Calculated properties

At the DFT (LDA) level, the (100) surface of BaCuNiAs2 (I-4m2) (8.4 Å film) shows a work function Φ of 4.11 eV. According to DFT (PBEsol), monoclinic MgSrO4 (No. 14) has an average electron effective mass of 1.18 mₑ. According to DFT (PBE), the (100) face of orthorhombic ordered GaP0.8Sb0.2 (No. 44) (d_slab = 6.0 Å) has an IP of 5.23 eV. According to DFT (PBEsol), the (001) face of B27 titanium monosilicide (d_slab = 9.9 Å) has a DOS within ~0.2 eV of E_F of 0.841 states/eV per atom. At the DFT (LDA) level, the (10-10) face of rhombohedral NiPd (No. 166) (d_slab = 4.6 Å) shows a DOS within ~0.2 eV of E_F of 1.710 states/eV per atom, a DOS spin polarization near E_F of -72.63 % and a largest local spin magnetic moment μ_spin of 0.928 μB. According to DFT (PBEsol), a C atom occupying a N lattice site (next to 3 Al and 1 Ga) in trigonal ordered Ga0.5Al0.5N (No. 156) (on 1 of 18 sublattice sites) has a cell spin magnetic moment of 0.999 μB and a largest local spin magnetic moment μ_spin of 0.228 μB. According to PBE0@PBE, the (100) face of orthorhombic BAl2P2As (No. 44) (d_slab = 5.5 Å) has a theoretical smallest valence-to-conduction band gap at the same k-point of 1.810 eV. According to DFT (PBE), orthorhombic ordered GaP0.5As0.5 (No. 31) has an atomic volume of 22.6 Å^3/atom. According to DFT (r2SCAN), a Co atom occupying a Ni lattice site in cubic nickel disilicide (No. 225) (on 1 of 8 sublattice sites) has a DOS within ~0.4 eV of E_F of 0.213 states/eV per atom. At the DFT (PBEsol) level, the (010) surface of CaC2-II (C2/c) (6.1 Å film) shows an electron affinity χ of 3.22 eV. At the PBE+D3(BJ) level, the neutral Se vacancy (site 1 of 2) in trigonal Ti3Se4Te2 (No. 164) (pure-element reservoirs, 36-atom supercell) shows an E_form of 3.10 eV. According to DFT (PBEsol), a neutral Re vacancy in Re2C (P63/mmc) (24-atom cell) has a DOS within ~0.4 eV of E_F of 0.380 states/eV per atom.